SrAl2SiO3N2 (space group P212121) was studied in r2SCAN meta-GGA, where its static dielectric constant ε0 equals 11.